Task: estimate the transition-state theory on rev-vdW-DF2//r²SCAN+rVV10 result for the reaction MoOF4 → MoF4* + O* at a full inhibitor layer of butanethiol (bound by BuSH → C4H9S* + ½ H2; 6.1 per nm²), less one molecule per cell, on clean (110) surface of tungsten (surface cell area 1.48 nm², p = 10 Pa) (remark: not checked against measurements; from a constrained structure, not a true saddle; the adsorbed precursor is ionized, so this holds only at about one per cell; the rate leaves out the wait in a deeper state, so may be far too fast; the reference layer relaxed to a lower form; the top may be a constrained point on the way into the layer; with estimated vibrations).
Answer: activation energy of the reaction from the adsorbed state, from the local Arrhenius slope at 400 °C 0.30 eV and log10 of the first-order rate constant for reaction of the adsorbed species, in s⁻¹, at 400 °C 9.9

Q: What does transition-state theory on HSE06-D3(BJ)//r²SCAN+rVV10 give for the reaction O-H* + ZrCp(NMe2)3 → O-Zr(C5H5)(NMe2)2* + HNMe2 (ZrCp(NMe2)3 = (cyclopentadienyl)tris(dimethylamido)zirconium) at a full inhibitor layer of (dimethylamino)trimethylsilane (bound by SiMe3(NMe2) + H* → SiC3H9* + C2H7N; 2.5 per nm²) on amorphous HfO2 with 6.7 OH per nm² (1.19 nm² cell, gas at 10 Pa) (remark: not checked against measurements; a surface atom is drawn up, over an unknown barrier; an unconfirmed saddle; one patch of a glass that a learned potential made; with estimated vibrations)?
A: The activation energy of the reaction from the adsorbed state, from the local Arrhenius slope at 250 °C is 2.17 eV, the log10 of the first-order rate constant for reaction of the adsorbed species, in s⁻¹, at 250 °C is -11.2, the log10 of the backward rate constant (s⁻¹) at 250 °C is 4.6 and the log10 of the reactive sticking coefficient at 250 °C is -22.6.

Q: What does transition-state theory on HSE06-D3(BJ)//r²SCAN+rVV10 give for the reaction [C2H5O]* + MoCl5 → Cl* + [C2H5O]MoCl4 at a full inhibitor layer of ethanol (bound by EtOH + OH* → C2H5O* + H2O; 3.4 per nm²), less one molecule per cell, on native oxide of tungsten, modeled as amorphous WO3 with 4.1 OH per nm² (surface cell area 1.46 nm², p = 10 Pa) (remark: not checked against measurements; a higher saddle may lie on the way; a lower path may exist; an unconfirmed saddle; one patch of a glass that a learned potential made; with estimated vibrations)?
A: The log10 of the first-order rate constant for reaction of the adsorbed species, in s⁻¹, at 400 °C is -3.2.

Task: estimate the HSE06-D3(BJ)//r²SCAN+rVV10 result for the reaction [C4H12NSi]* + Mo(MeCp)(CO)2(NO) → [C4H12NSi]Mo(MeCp)(CO)(NO)* + CO (Mo(MeCp)(CO)2(NO) = dicarbonyl(methylcyclopentadienyl)(nitrosyl)molybdenum) at a full inhibitor layer of bis(dimethylamino)dimethylsilane (bound by SiMe2(NMe2)2 + H* → SiC4H12N* + C2H7N; 2.1 per nm²), less one molecule per cell, on a-SiO2 with a surface OH coverage of 4.1 per nm² (simulation cell cross-section 1.45 nm²) (remark: not checked against measurements; one patch of a glass that a learned potential made; the reference layer relaxed to a lower form; the slab has a lower form).
Answer: energy of the adsorbed products relative to the separated reactants 0.94 eV and overall reaction energy, separated reactants to separated products 0.94 eV

Q: What does r²SCAN+rVV10 give for the reaction Ru(EtCp)2 → C14H17Ru* + H* (by C-H scission; Ru(EtCp)2 = bis(ethylcyclopentadienyl)ruthenium) at a full inhibitor layer of p-toluidine (bound by toluidine → C7H8N* + ½ H2; 4.0 per nm²), less one molecule per cell, on bare Cu(111) (1.48 nm² cell) (remark: not checked against measurements; an unconfirmed saddle; the inhibitors move aside, over an unknown barrier)?
A: The TS energy relative to separated reactants is 0.45 eV, the transition-state energy relative to the adsorbed state is 1.27 eV and the ΔE_TS = E_TS(with inhibitor) − E_TS(without inhibitor), best site on each surface is 0.49 eV.

Task: estimate the transition-state theory on optB88-vdW//r²SCAN+rVV10 result for the reaction [C5H7O2]* + Mo(NMe2)4 → NMe2* + [C5H7O2]Mo(NMe2)3* (Mo(NMe2)4 = tetrakis(dimethylamido)molybdenum) at a full inhibitor layer of acetylacetone (enol) (bound by Hacac + OH* → C5H7O2* + H2O; 3.6 per nm²) on amorphous Al2O3 with 7.2 OH per nm² (1.11 nm² cell, gas at 10 Pa) (remark: not checked against measurements; from a constrained structure, not a true saddle; one patch of a glass that a learned potential made; the slab has a lower form; the top may be a constrained point on the way into the layer; with estimated vibrations).
Answer: log10 of the first-order rate constant for reaction of the adsorbed species, in s⁻¹, at 250 °C -15.4

Q: What does transition-state theory on optB88-vdW//r²SCAN+rVV10 give for tetrakis(dimethylamido)hafnium adsorbed on a full inhibitor layer of 3-hexyne (bound by hexyne + H* → C6H11*; 2.8 per nm²) on wurtzite CoO(0001) with 5.7 bridging OH per nm² (a model of native cobalt oxide) (surface cell area 1.40 nm², p = 10 Pa) (remark: not checked against measurements; this method nearly closes the oxide's gap; with estimated vibrations)?
A: The log10 of the equilibrium site occupancy (fraction of sites) by the intact molecule at 250 °C, neglecting reactions is -8.3.

Q: What does transition-state theory on rev-vdW-DF2//r²SCAN+rVV10 give for tetrakis(dimethylamido)hafnium adsorbed on a full inhibitor layer of aniline (bound by aniline → aniline*; 1.3 per nm²) on clean (111) surface of iridium (simulation cell cross-section 1.59 nm²) (remark: not checked against measurements; with estimated vibrations)?
A: The Arrhenius parameter E_a of molecular desorption at 250 °C is 0.96 eV, the decadic logarithm of the molecular desorption rate constant in s⁻¹ at 150 °C is 7.6, the decadic logarithm of the molecular desorption rate constant in s⁻¹ at 250 °C is 9.8 and the decadic logarithm of the molecular desorption rate constant in s⁻¹ at 350 °C is 11.3.

Task: estimate the transition-state theory on rev-vdW-DF2//r²SCAN+rVV10 result for the reaction Ta(NMe2)5 → Ta(NMe2)4* + NMe2* (Ta(NMe2)5 = pentakis(dimethylamido)tantalum) on uncovered cubic TaN(100) in a distorted form (surface cell area 1.54 nm², p = 10 Pa) (remark: this method missed its lab check on sticking probabilities; a higher saddle may lie on the way; a structure isn't fully relaxed; its electronic state is in doubt; the adsorbed molecule has a nearly broken bond; the ideal slab's distortion is peculiar to this cell; the saddle covers only part of the step; the saddle may be that of another motion).
Answer: activation energy of the reaction from the adsorbed state, from the local Arrhenius slope at 250 °C 0.11 eV and log10 of the first-order rate constant for reaction of the adsorbed species, in s⁻¹, at 250 °C 11.8

Q: What does rev-vdW-DF2//r²SCAN+rVV10 give for the reaction Ru(tmm)(CO)3 → C7H5O3Ru* + H* (by C-H scission; Ru(tmm)(CO)3 = tricarbonyl(trimethylenemethane)ruthenium) at a full inhibitor layer of aniline (bound by aniline → C6H6N* + ½ H2; 3.0 per nm²) on clean (111) surface of rhodium (simulation cell cross-section 0.99 nm²) (remark: not checked against measurements; its electronic state is in doubt; r2SCAN+rVV10's magnetism here may be an artefact)?
A: The TS energy relative to separated reactants is 1.35 eV, the transition-state energy relative to the adsorbed state is 2.00 eV, the ΔE_TS = E_TS(with inhibitor) − E_TS(without inhibitor), best site on each surface is 4.22 eV and the energy of the adsorbed products relative to the separated reactants is 0.99 eV.

Task: estimate the r²SCAN+rVV10 result for the reaction WCl5 → WCl4* + Cl* on clean (110) surface of molybdenum (simulation cell cross-section 1.12 nm²) (remark: not checked against measurements; a structure isn't fully relaxed).
Answer: E(adsorbed products) − E(separated reactants), with the surface annealed -7.26 eV

Q: What does transition-state theory on optB88-vdW//r²SCAN+rVV10 give for the reaction Ru(EtCp)2 → C14H17Ru* + H* (by C-H scission; Ru(EtCp)2 = bis(ethylcyclopentadienyl)ruthenium) at a full inhibitor layer of imidazole (bound by imidazole → C3H3N2* + ½ H2; 4.4 per nm²), less one molecule per cell, on clean (0001) surface of ruthenium (surface cell area 1.57 nm², p = 10 Pa) (remark: not checked against measurements; with estimated vibrations)?
A: The activation energy of the reaction from the adsorbed state, from the local Arrhenius slope at 250 °C is 0.42 eV, the log10 of the first-order rate constant for reaction of the adsorbed species, in s⁻¹, at 250 °C is 8.8 and the log10 of the reactive sticking coefficient at 250 °C is -1.0.

Task: estimate the transition-state theory on optB88-vdW//r²SCAN+rVV10 result for the reaction N-H* + Hf(NMe2)4 → N-Hf(NMe2)3* + HNMe2 (Hf(NMe2)4 = tetrakis(dimethylamido)hafnium) at a full inhibitor layer of (dimethylamino)trimethylsilane (bound by SiMe3(NMe2) + H* → SiC3H9* + C2H7N; 2.5 per nm²), less one molecule per cell, on amorphous Si2N2O (1.7 NH2/nm², 3.4 OH/nm², 3.4 NH/nm²) (surface cell area 1.18 nm², p = 10 Pa) (remark: not checked against measurements; its edge-sharing tetrahedra may be unusually reactive; one patch of a glass that a learned potential made; the slab has a lower form; with estimated vibrations).
Answer: log10(net TOF / s⁻¹) at 150 °C, without competing reactions -14.8, log10(net TOF / s⁻¹) at 250 °C, without competing reactions -13.7 and log10(net TOF / s⁻¹) at 350 °C, without competing reactions -13.0

Q: What does transition-state theory on optB88-vdW//r²SCAN+rVV10 give for tris(acetylacetonato)rhodium adsorbed on amorphous Si3N4, surface groups: 4.3 NH2/nm² + 4.3 NH/nm² (simulation cell cross-section 2.33 nm²) (remark: not checked against measurements; one patch of a glass that a learned potential made; the slab has a lower form)?
A: The Arrhenius parameter E_a of molecular desorption at 250 °C is 1.14 eV, the decadic logarithm of the molecular desorption rate constant in s⁻¹ at 150 °C is 5.8, the decadic logarithm of the molecular desorption rate constant in s⁻¹ at 250 °C is 8.4, the decadic logarithm of the molecular desorption rate constant in s⁻¹ at 350 °C is 10.1 and the decadic logarithm of the molecular desorption rate constant in s⁻¹ at 450 °C is 11.4.

Task: estimate the transition-state theory on HSE06-D3(BJ)//r²SCAN+rVV10 result for the reaction Ru(dmbd)(CO)3 → Ru(dmbd)(CO)2* + CO (Ru(dmbd)(CO)3 = tricarbonyl(2,3-dimethylbutadiene)ruthenium) on dimerized (100) face of Si0.5Ge0.5 (2×1 reconstruction, every dimer atom singly H-terminated) (surface cell area 1.22 nm², p = 10 Pa) (remark: r2SCAN+rVV10 missed its lab check on sticking probabilities; one random arrangement of the alloy; with estimated vibrations).
Answer: log10(net TOF / s⁻¹) at 150 °C, without competing reactions -12.3, log10(net TOF / s⁻¹) at 250 °C, without competing reactions -10.0, log10(net TOF / s⁻¹) at 350 °C, without competing reactions -8.4 and log10(net TOF / s⁻¹) at 450 °C, without competing reactions -7.2

Q: What does transition-state theory on rev-vdW-DF2//r²SCAN+rVV10 give for MoO2Cl2 adsorbed on a full inhibitor layer of isopropanol (bound by iPrOH → C3H7O* + ½ H2; 5.0 per nm²) on clean (100) surface of TiN (simulation cell cross-section 1.78 nm²) (remark: not checked against measurements; its electronic state is in doubt; the adsorbed precursor is ionized, so this holds only at about one per cell; with estimated vibrations)?
A: The Arrhenius parameter E_a of molecular desorption at 400 °C is 0.64 eV, the decadic logarithm of the molecular desorption rate constant in s⁻¹ at 250 °C is 10.2, the decadic logarithm of the molecular desorption rate constant in s⁻¹ at 400 °C is 11.7 and the decadic logarithm of the molecular desorption rate constant in s⁻¹ at 550 °C is 12.5.